Computed values

rev-vdW-DF2 on r2SCAN+rVV10 geometries predicts that one NO molecule in porous organosilicate glass (SiCOH) with two methyl groups to three Si (modelled as Si27C18O45H54) (at one cell's lowest site, centred 2.78 Å from the nearest atom of the undisturbed glass, closest contact O to H 2.70 Å) (remark: not checked against measurements; the glass is a bond-switching model; the search can miss sites where the gas takes an electron or reacts) has a solution energy (from the free gas, negative if bound) of -0.24 eV.
r2SCAN+rVV10//rev-vdW-DF2 gives the reaction Si2H6* → SiH3SiH2* + H* on Si-terminated PtSi(011) (axes b < a < c) precovered with 4.4 PF3 per nm² (slab cell with a surface area of 1.58 nm²) (remark: the same calculation in rev-vdW-DF2 missed its lab check on clean surfaces' barriers; the layer rearranges into a lower form than its reference; the layer has a lower arrangement that the search missed; the barrier may be too high, as the path starts above the reactants' lowest state; counts from the reactant's rearranged layer; the top may be too high, as its layer is in a higher form than the reactant's; the search may have missed a lower arrangement of the layer) an activation barrier from the adsorbed reactant of 1.22 eV.
PBEsol on HSE06 geometries predicts that a Si-on-C antisite paired with an interstitial O atom in 4H-SiC (4H polytype, charge -1, spin 1/2, on the hexagonal site of C, about Cs symmetry, nucleus: Si with 1 O at 1.82 Å and 4 Si at 2.15 to 2.24 Å, part of the defect and with the most spin) (remark: this charge is never the stable one; the isotropic part lacks core polarization) has an isotropic ²⁹Si hyperfine coupling a of -93.2 MHz and an axial ²⁹Si hyperfine coupling b (A∥ = a + 2b) of -15.7 MHz.
RPBE//r2SCAN+rVV10 gives the reaction Ga* + en(g) → Ga(en)* (en = ethylenediamine) at a top Ga atom (originally bonded to 5 F) on GaF3(01-12) slab at its fivefold-coordinated site (2.01 nm² slab cell) (remark: not checked against measurements) a reaction energy of the ligand's uptake of -1.65 eV.
RPBE//rev-vdW-DF2 gives the reaction AlH3I* + Cu* → AlH2I* + CuH* on Al/Cu-terminated η2-CuAl(001) (axes b < c < a) (remark: the saddle is only one stage's, and another may be higher; DFT didn't follow the whole path) an activation barrier from the separately adsorbed reactants of 0.71 eV.
harmonic transition-state theory on optB88-vdW//rev-vdW-DF2 gives the reaction ScCp3* → Sc(cyclo[CCHCHCHCH])Cp2* + H* on Al/Sc-terminated Al3Sc(111) precovered with 6.9 CH3 per nm² (slab cell with a surface area of 2.03 nm²) (remark: the same calculation in rev-vdW-DF2 missed its lab check on clean surfaces' barriers; the surface itself rearranges; the layer rearranges into a higher form than its reference, and a lower one may exist; may be too fast, as any rise to the separated fragments isn't counted) a log10 of the forward rate constant in s⁻¹ (200 °C) of -0.1, a log10 of the forward rate constant in s⁻¹ (300 °C) of 2.0, a log10 of the forward rate constant in s⁻¹ (400 °C) of 3.4 and a log10 of the reaction probability per collision from the gas (300 °C, if the layer doesn't block it) of -8.5.
r2SCAN with HSE06 band edges gives Cu at the Hf position in HfSiO4 (I41/amd, no. 141) (remark: an unsure finite-size correction; such peaks were too low in GaN; this method missed its lab check on levels) an emission peak if radiative (hole capture at charge -3) of 4.24 eV.
DFT (r2SCAN) predicts that a Zn atom (bonded to 4 O; 3.74 Å from the defect) at an O vacancy with one H 2.3 Å away (charge -1; as H on metal; the missing O was bonded to 1 In and 3 Zn; the metals nearest to the vacant site are In at 1.9 Å, Zn at 2.0 Å, Zn at 2.2 Å, Zn at 2.2 Å and In at 3.0 Å) in amorphous In-Zn oxide (In:Zn = 1:1) (remark: such values missed their lab check; a learned potential made the glass; it may ionize in a larger cell; metals trap two of the electrons, and in HSE06 such forms are almost never as stable as charge +1) has a quadrupole coupling C_Q of ⁶⁷Zn of -22.2 MHz and a field-gradient asymmetry η of 0.64.